Calculated properties

crystal  space group  system  theory  remark  avg. 1NN radial relaxation around the defect (+ outward, − inward) [angstrom]  greatest distance moved by any host atom [angstrom]
TiMnFe2Ir2Al2  P-4m2  neutral Fe-on-Al antisite (site 2 of 2), 32-atom cell  r2SCAN  doubtful  -0.031  0.063